First-principles data

r²SCAN gives Hg7Se2Te5 in R3m, no. 160 a formation energy from the elements of -0.20 eV/atom.
r²SCAN gives Co3NiCu8 in P-3m1 a mean atomic volume of 11.2 A^3/atom.
PET-MAD-S 1.6 (machine-learned potential) gives Ti4In3 in P6/mmm, no. 191 a mean atomic volume of 18.8 A^3/atom.
LDA gives ZrMo2Se8 in P-3m1, no. 164 a calculated E_gap of 0.00 eV.
HSE06+D3 predicts that Zr3S2Se4 in R3 (at 1 GPa) has a mean atomic volume of 24.1 A^3/atom.
r²SCAN predicts that HgYOSe in C2 (remark: doubtful) has a calculated minimum direct band gap of 1.955 eV.
r²SCAN gives Na2CaGeCl6 in R3, no. 146 (-1.5% isotropic strain within the (0001) plane) a lowest q = 0 optical phonon frequency ν_opt (minus sign if imaginary) of 77.86 1/cm, a relative permittivity εr (electronic contribution, averaged over directions) of 3.127, a directionally averaged long-wavelength refractive index of 1.768 and a signed birefringence (nε − nω) of 0.015.
r²SCAN gives TaTi3CN in Cm, no. 8 a mean atomic volume of 13.0 A^3/atom.
r²SCAN predicts that SnGeSi in C2/m, no. 12 (remark: without LO-TO splitting) has a maximum zone-center phonon frequency (no LO-TO splitting) of 426 1/cm.
r²SCAN predicts that Co2HfGe2 in I4/mmm, no. 139 has a density of states within about 0.2 eV of the Fermi energy of 0.517 states/eV per atom.
GGA-PBEsol gives K2RuBr6 in Fm-3m a mean atomic volume of 29.2 A^3/atom.
PET-OMAD-S+D3(BJ) (machine-learned potential) gives SrSbAsO6 in P312 a mean atomic volume of 13.3 A^3/atom.
r²SCAN predicts that ordered InP0.2Sb0.8 in Imm2, no. 44 (remark: without LO-TO splitting) has a maximum zone-center phonon frequency (no LO-TO splitting) of 299 1/cm.
BLYP gives Ca2AuPd in P4/mmm a density of states within about 0.2 eV of the Fermi energy of 0.436 states/eV per atom, an average Fermi velocity of 6.759 10⁵ m/s, a polycrystalline shear modulus in the Voigt-Reuss-Hill approximation of 26.33 GPa, a Young's modulus (Voigt–Reuss–Hill average) of 67.70 GPa, an elastic tensor component C11 of 87.42 GPa and an elastic tensor component C12 of 34.66 GPa.
HSE predicts that ordered Ti0.5Zr0.5Cu in P4mm, no. 99 has a formation energy from the elements of -0.10 eV/atom.
AM05 gives LaYHgZn in F-43m, no. 216 a formation energy from the elements of -0.52 eV/atom.
rMS-RPBEl gives PbSiO4 in Cmmm, no. 65 a mean atomic volume of 11.1 A^3/atom.
HSE gives ordered Cd2Sn0.5Si0.5O4 in F-43m, no. 216 (remark: doubtful) a harmonic average of the effective mass of holes over crystal directions of 1.282 m_e.
Stillinger-Weber (force field) gives Cd3Zn3S2Se4 in P3m1, no. 156 a mean atomic volume of 24.2 A^3/atom.
GW (G0W0 from PBEsol) gives Ca6S5Se in C2/m, no. 12 (uniaxial [100] strain of -3%, laterally clamped) a calculated minimum direct band gap of 4.416 eV.
HISS predicts that Ti4IrAu in P4/mmm, no. 123 has a density of states within about 0.2 eV of the Fermi energy of 0.245 states/eV per atom.
GGA-PBEsol predicts that ZrPdGe in P-6m2 has a bulk modulus B0 of 159 GPa.
HISS+SOC gives V4ZnC2Sb in P-6m2, no. 187 a density of states within about 0.2 eV of the Fermi energy of 0.522 states/eV per atom.
GAM gives Li4HgP2 in R-3m, no. 166 a calculated E_gap of 0.89 eV.